DFT results

formula  symmetry  theory  result
Na2Zn2Si2O7  Ama2  HSE  calculated Eg^dir 5.61 eV
V2Li6O7  P-1  HSE  calculated Eg^dir 3.09 eV
SnCdNa2S4  I-4  HSEsol  calculated Eg^dir 3.00 eV; calculated Eg (with SOC) 3.00 eV; D_calc 3.22 g/cm³; formation energy with respect to competing phases 27 meV/atom
NaSb3O4Br2  Amm2  HSE  calculated Eg^dir 3.48 eV
ordered Mg0.2Cd0.8S  I-4  HSE06+D3  calculated Eg^dir 2.66 eV; D_calc 4.40 g/cm³; formation energy with respect to competing phases 25 meV/atom
SnCdCu2Te2Se2  Fmm2  HSEsol  calculated Eg^dir 0.51 eV; calculated Eg (with SOC) 0.39 eV; D_calc 6.03 g/cm³; formation energy with respect to competing phases 18 meV/atom
V4LiO5F7  P1  r²SCAN+U  calculated Eg^dir 0.79 eV
PtAgPS2  P2_1/c  HSE06+D3  calculated Eg^dir 2.31 eV; D_calc 7.49 g/cm³; formation energy with respect to competing phases 4 meV/atom
VSc3O6  R-3  r²SCAN+U  calculated Eg^dir 1.41 eV
TlBSe3  Cc  HSE  calculated Eg^dir 2.13 eV
otavite (CdCO3)  R-3c  HSE  calculated Eg^dir 5.69 eV
Cd2HgO3  C2/m  HSE  calculated Eg^dir 1.55 eV
Ga2CaGeN4  I-42m  HSE  calculated Eg^dir 2.95 eV; calculated Eg (with SOC) 2.88 eV; D_calc 5.14 g/cm³; formation energy with respect to competing phases 120 meV/atom
PbKIO6  P312  HSE  calculated Eg^dir 3.28 eV; D_calc 5.12 g/cm³; formation energy with respect to competing phases 32 meV/atom
SrLa2WO7  P21/c  HSE  calculated Eg^dir 4.58 eV
LiBiSi2O6  C2/c  HSE  calculated Eg^dir 5.10 eV; calculated Eg (with SOC) 4.64 eV